Calculated properties

At the harmonic transition-state theory on rev-vdW-DF2 level, the formation of CH3C(CH3)OH* and H* from CH3CH(CH3)OH* on the Ir(111) slab with Cp preadsorbed at a surface density of 1.9 nm⁻² (1.61 nm² cell) (remark: this method missed its lab check on clean surfaces' barriers; the layer has a lower arrangement that the search missed; may be too fast, as any rise to the separated fragments isn't counted) shows a log10(kf/s⁻¹) at 200 °C of 5.8, a log10(kf/s⁻¹) at 300 °C of 7.1 and a log10(kf/s⁻¹) at 400 °C of 7.9.

According to harmonic transition-state theory on rev-vdW-DF2, the surface step Rh(acac)3* → Rh(CH3C(O)CHC(CH2)O)(acac)2* + H* on a slab of Rh(211) carrying 5.6 preadsorbed Al atoms per nm² (1.78 nm² cell, acac: acetylacetonate) (remark: this method missed its lab check on clean surfaces' barriers; may be too fast, as any rise to the separated fragments isn't counted) has a log10(kf/s⁻¹) at 200 °C of 10.1, a log10(kf/s⁻¹) at 300 °C of 10.6, a log10(kf/s⁻¹) at 400 °C of 11.0 and a log₁₀ of the surface reaction probability per collision from the gas phase at 300 °C of 0.0.

According to harmonic transition-state theory on rev-vdW-DF2, the reaction Ru(cymene)(chd)* → Ru(cyclo[CH2CHCHCHCHCH])(cymene)* + H* on Ru(10-15) precovered with 11.8 H per nm² (1.69 nm² cell, chd: 1,3-cyclohexadiene, cymene: p-cymene) (remark: this method missed its lab check on clean surfaces' barriers; an adsorbate's ring lies on the surface, and has nearly left its metal; an adsorbed state may be short-lived; it may split as it lands; no saddle, as the path falls straight to the products; may be too fast, as any rise to the separated fragments isn't counted) has a log10(kf/s⁻¹) at 200 °C of 12.6, a log10(kf/s⁻¹) at 300 °C of 12.6 and a log10(kf/s⁻¹) at 400 °C of 12.6.

According to harmonic transition-state theory on r2SCAN+rVV10//rev-vdW-DF2, the bond-breaking step MoOF4* → MoF4* + oxygen adatom on molybdenum (110) with a preadsorbed CH3 density of 7.1 nm⁻² (1.12 nm² cell) (remark: the same calculation in rev-vdW-DF2 missed its lab check on clean surfaces' barriers; the layer rearranges into a higher form than its reference, and a lower one may exist; may be too fast, as any rise to the separated fragments isn't counted) has a log10(kf/s⁻¹) at 200 °C of 8.4, a log10(kf/s⁻¹) at 300 °C of 9.1 and a log10(kf/s⁻¹) at 400 °C of 9.6.